Computed values

monoclinic NbO2(20-1) surface (space group C2/m, no. 12), top layer O, then Nb and O | DFT-r2SCAN | tensile surface stress averaged over directions 2.1 N/m
PtPb (space group P63/mmc), (10-10) surface, ending in Pb over 2 Pt | DFT-r2SCAN | tensile surface stress averaged over directions 0.9 N/m
Y3MgRuIr2Zn2 (space group Amm2), (010) surface, ending in Y over Ir | DFT-r2SCAN | tensile surface stress averaged over directions 1.0 N/m
L21 Ir2MnGa(111) surface, top layer half a plane of Ga, then Ir | DFT-r2SCAN | tensile surface stress averaged over directions 1.5 N/m
cubic TiS2 (space group Fd-3m), (100) surface, ending in TiS2 over TiS2 | DFT-r2SCAN | tensile surface stress averaged over directions 0.2 N/m
monoclinic Bi5Ir2O12(100) surface (space group C2/m, no. 12), top layer 2 Bi, then 2 O | DFT-r2SCAN | tensile surface stress averaged over directions 0.3 N/m
monoclinic Ba3Fe2PtO9(20-1) surface (space group C2/m, no. 12), top layer half a plane of BaO, then FeO2, BaO and PtO2 | DFT-r2SCAN | tensile surface stress averaged over directions -1.1 N/m
cubic Ca3Tl(110) surface (space group Fm-3m, no. 225), top layer Ca3Tl, then Ca3Tl | DFT-r2SCAN | tensile surface stress averaged over directions 1.5 N/m
Cu4Ge (space group I4/m), (110) surface, ending in half a plane of Ge over Cu | DFT-r2SCAN | tensile surface stress averaged over directions 1.5 N/m
hexagonal Zr6MnSe2(10-10) surface (space group P-62m, no. 189), top layer Zr, then Se, Zr and Zr2Mn | DFT-r2SCAN | tensile surface stress averaged over directions 0.7 N/m
tetragonal YTi2Al4(101) surface (space group I4/mmm, no. 139), top layer 2 Al, then Ti | DFT-r2SCAN | tensile surface stress averaged over directions 0.6 N/m
orthorhombic CaNi2Al8(100) surface (space group Pbam, no. 55), top layer Al, then CaNiAl3 | DFT-r2SCAN | tensile surface stress averaged over directions 2.0 N/m
orthorhombic Y3Ga5(100) surface (space group Pnma, no. 62), top layer Ga, then Ga and 2 Y | DFT-r2SCAN | tensile surface stress averaged over directions 0.7 N/m
monoclinic BaRh2Si2(001) surface (space group P2_1/c, no. 14), top layer half a plane of Ba, then Rh, Si, Rh, Si, Si, Rh, Si, Rh, 2 Ba and Rh | DFT-r2SCAN | tensile surface stress averaged over directions 0.7 N/m
orthorhombic CaCuIn2(001) surface (space group Cmcm, no. 63), top layer In, then CaCu | DFT-r2SCAN | tensile surface stress averaged over directions 1.5 N/m
orthorhombic MnNiGe(100) surface, top layer Mn, then Ni | DFT-r2SCAN | tensile surface stress averaged over directions -3.2 N/m
Hf2GaC (space group R-3m), (10-14) surface, ending in Hf over GaC | DFT-r2SCAN | tensile surface stress averaged over directions 2.1 N/m
tetragonal Ruddlesden-Popper Sr3Hf2O7 (space group I4/mmm), (110) surface, ending in half a plane of O over Sr3Hf2O3 | DFT-r2SCAN | tensile surface stress averaged over directions 1.5 N/m
IrAl3 (space group P63/mmc), (10-11) surface, ending in Al over 2 Al | DFT-r2SCAN | tensile surface stress averaged over directions 1.6 N/m
ErRh3Si2 (space group Imma), (110) surface, ending in half a plane of Rh over Si | DFT-r2SCAN | tensile surface stress averaged over directions 1.2 N/m
tetragonal NdRh2P2(101) surface (space group P4/nmm, no. 129), top layer half a plane of Nd, then RhP | DFT-r2SCAN | tensile surface stress averaged over directions 1.9 N/m
trigonal La3P2Te(10-12) surface (space group P-3m1, no. 164), top layer La, then LaP2Te | r²SCAN+rVV10 | tensile surface stress averaged over directions 1.0 N/m
orthorhombic WCoP(100) surface (space group Pnma, no. 62), top layer W, then Co | DFT-r2SCAN | tensile surface stress averaged over directions 2.2 N/m
hexagonal Ba4Al5(10-11) surface (space group P6_3/mmc, no. 194), top layer Ba, then Al (out of 3 Al), Ba, Al, Al, Ba, 2 Al (out of 3 Al) and Ba | DFT-r2SCAN | tensile surface stress averaged over directions 1.0 N/m
orthorhombic ThReB4(110) surface (space group Cmmm, no. 65), top layer 2 B, then Th | DFT-r2SCAN | tensile surface stress averaged over directions 4.1 N/m
RbV3O8 (space group P21/m), (010) surface, ending in O (out of VO) over V (out of VO), O, O, RbVO2, O, O and VO | DFT-r2SCAN | tensile surface stress averaged over directions -0.4 N/m
hexagonal GdNiZn(10-10) surface (space group P-62m, no. 189), top layer Gd, then Ni | DFT-r2SCAN | tensile surface stress averaged over directions 0.7 N/m
B31 MnP(001) surface, top layer P, then Mn | DFT-r2SCAN | tensile surface stress averaged over directions -1.4 N/m
cubic Li3Au(100) surface (space group Fm-3m, no. 225), top layer half a plane of Li, then LiAu | DFT-r2SCAN | tensile surface stress averaged over directions 1.0 N/m
alpha-Mg3Bi2 (space group P-3m1), (01-11) surface, ending in Bi over Mg | r²SCAN+rVV10 | tensile surface stress averaged over directions -0.1 N/m
orthorhombic La5Ni6In11(110) surface (space group Cmmm, no. 65), top layer half a plane of In, then La and Ni | DFT-r2SCAN | tensile surface stress averaged over directions 1.2 N/m
LaPdAs (space group P63/mmc), (10-10) surface, ending in half a plane of La over PdAs | DFT-r2SCAN | tensile surface stress averaged over directions -1.1 N/m